DFT results

bare Pt(111) surface, one impact of a neutral 4 eV Xe atom, incidence angle 45° from the surface normal, impact parameters 1.37 and 0.74 Å to two top-layer Pt atoms, slab at 0 K, depth measured from the topmost host atom, positive inward by r²SCAN molecular dynamics (remark: one trajectory, not a mean) -> depth of the projectile (at 142.3 fs) -2.14 Å, depth of the projectile (at 172.3 fs) -2.18 Å, depth of the projectile (at 244.3 fs) -2.87 Å, depth of the projectile (at 280.3 fs) -3.27 Å, depth of the projectile (at 316.3 fs) -3.67 Å, depth of the projectile (at 388.3 fs) -4.45 Å
WSi2 [I4/mmm], C11b phase, tensile loading in the [100] direction at a fixed hydrostatic pressure of −2 GPa, remaining stresses relaxed, stress and strain measured from the hydrostatically loaded crystal by DFT (PBEsol) (remark: not checked against measurements; in r2SCAN an instability sets in before the peak) -> ideal tensile strength (first peak of the true stress) 35.2 GPa, engineering tensile strain at the peak stress 14.2 %
GaN:Hf with compensating cation vacancies, layered hexagonal with the layers fixed flat, cation-site fractions 18.8% Hf and 6.25% vacant, fully relaxed, single Ga36Hf9N48 SQS by r2SCAN meta-GGA (remark: the same calculation in HSE06 missed its lab check) -> theoretical band gap (counting any defect levels) 1.88 eV
α-Ga2O3, Cr at an interstitial site by r²SCAN with HSE06 band edges (remark: a lower state may be missing; a further charge may be stable) -> lowest stable charge 1 e
dissociative ionization of gaseous CHFI2 into CFI2 + H⁺ + 2 e⁻ by electron impact by B2GP-PLYP-D3(BJ)//ωB97X-D3(BJ) (remark: this method's mean absolute error is over its lab check's limit) -> thermochemical threshold energy at 0 K 17.50 eV
an isolated pair of neutral Fe and Au atoms, lowest electronic state found, relative to the separate atoms by scalar-relativistic MP2 (remark: not checked against measurements) -> interaction energy (1.4 Å apart) 26.02 eV, interaction energy (1.5 Å apart) 16.61 eV, interaction energy (1.6 Å apart) 9.851 eV, interaction energy (1.8 Å apart) 2.461 eV, interaction energy (2 Å apart) -0.696 eV, interaction energy (2.2 Å apart) -1.888 eV
amorphous Al2O3 surface bearing 7.2 OH groups per nm², bis(cyclopentadienyl)dihydridomolybdenum adsorbed, 1.11 nm² periodic slab model by transition-state theory on r²SCAN+rVV10 (remark: not checked against measurements; one patch of a glass that a learned potential made; the slab has a lower form) -> Arrhenius activation energy of molecular desorption (250 °C) 1.01 eV, log10 of the prefactor of molecular desorption in s⁻¹ (250 °C) 17.4, log10 of the rate constant of molecular desorption in s⁻¹ (150 °C) 5.3, log10 of the rate constant of molecular desorption in s⁻¹ (250 °C) 7.6, log10 of the rate constant of molecular desorption in s⁻¹ (350 °C) 9.2, log10 of the rate constant of molecular desorption in s⁻¹ (450 °C) 10.3
amorphous InGaZnO_x (In/Ga/Zn molar ratio 1/2/1), O atom (bonded to 1 In and 2 Zn; to 1 In, 1 Ga and 2 Zn without the defect; 2.49 Å from the defect) at an O vacancy holding two H (charge +2; as one H on metal and a hydroxyl; the missing O was bonded to 2 In, 1 Ga and 1 Zn; nearest metals Zn at 2.0 Å, Ga at 2.1 Å, In at 2.5 Å, In at 2.9 Å and Ga at 3.2 Å) by r2SCAN meta-GGA (remark: not checked against measurements; a learned potential made the glass; without the cell's charged background, about 0.2 eV higher per unit of positive charge; with the core hole its sign may differ) -> initial-state O 1s binding-energy shift (relative to its element's mean in the defect-free film) -0.01 eV, initial-state O 1s binding-energy shift (relative to the same atom without the defect) 0.04 eV
a-Si3N4 with an areal density of 4.3 per nm² for NH2 and 4.3 per nm² for NH, reaction [C2H2N3]* + HfCp(NMe2)3 → NMe2* + [C2H2N3]Hf(C5H5)(NMe2)2 (HfCp(NMe2)3 = (cyclopentadienyl)tris(dimethylamido)hafnium) at a full inhibitor layer of 1,2,4-triazole (bound by triazole + NH2* → C2H2N3* + NH3; 3.4 per nm²), 1.16 nm² supercell, gas pressure 10 Pa by transition-state theory on ωB97M-V//r²SCAN+rVV10 (remark: not checked against measurements; from a constrained structure, not a true saddle; its edge-sharing tetrahedra may be unusually reactive; one patch of a glass that a learned potential made; the slab has a lower form; with estimated vibrations) -> log10 of the rate constant of the reaction from the adsorbed state in s⁻¹ (250 °C) 3.7
wurtzite ZnO [P63mc], vacancy of Zn, net spin 3 μB at charge +1 and 2 μB at charge 0 by HSE06 hybrid DFT (remark: such barriers missed their lab check, and real ones can be far lower) -> classical capture barrier from the configuration-coordinate curves (hole capture at charge 0) 0.03 eV, Marcus capture barrier (hole capture at charge 0) 0.03 eV
surface decomposition of SiCl2F2* to SiClF2* + Cl* on the Si termination of NiSi2(111) by r²SCAN+rVV10//rev-vdW-DF2 (remark: the same calculation in rev-vdW-DF2 missed its lab check) -> activation barrier from the adsorbed reactant 0.74 eV, energy of the transition state relative to the gas-phase reactant 0.40 eV
Ru in place of one Ti atom 5.1 Å below the Si/Ti-terminated Ti5Si3(0001) surface by r²SCAN+rVV10 on rescaled rev-vdW-DF2 geometries (remark: the same calculation in rev-vdW-DF2 missed its lab check on pure metals; the slab may have a lower magnetic state) -> substitution energy (Ru taken from solid Ru, Ti returned to solid Ti) 0.75 eV
ScF3(100) at its fivefold site, ligand transfer F* + AlCl(CH3)2 → Cl* + AlF(CH3)2, which hands Cl to a top Sc atom (originally bonded to 5 F), 1.62 nm² cell by ωB97M-V//r²SCAN+rVV10 (remark: r2SCAN+rVV10 missed its lab check on barriers; a lower path may exist; no saddle was found) -> activation barrier (from the adsorbed state) 2.09 eV
an adlayer of atomic Cl on Si-terminated NbSi2(10-12), 1.53 nm² cell by rev-vdW-DF2 (remark: not checked against measurements; the surface itself rearranges; at best metastable in rev-vdW-DF2; may be far too high, as forms that rebuild the surface were set aside) -> mean formation energy per adsorbate (13.0 per nm², against Cl2(g)) -1.39 eV
Rh substituting for Mo in free-standing monolayer 2H-MoS2 by r²SCAN+rVV10 + spin-orbit coupling (remark: such values missed their lab check) -> transition level above valence band (+2/+1) -0.40 eV, transition level below conduction band (+2/+1) 2.13 eV, transition level relative to the vacuum level (+2/+1) -6.52 eV, transition level above valence band (+1/0) 0.50 eV, transition level below conduction band (+1/0) 1.23 eV, transition level relative to the vacuum level (+1/0) -5.63 eV
4H-SiC, La on the Si site, Wyckoff 2a site, 4-fold coordinated by C, mean neighbour distance 1.88 Å by G0W0 from r²SCAN + r²SCAN relaxation energies (remark: less sure for a partly filled d or f shell; the host's gap may be too narrow; not converged with the cell's size; not checked against measurements) -> transition level above valence band (0/-1) 1.29 eV